Simulation summary

TaCu4Au5 [No. 123] by r²SCAN -> bulk modulus 166 GPa
Pd8SiSb2 [No. 12] by r²SCAN -> bulk modulus 153 GPa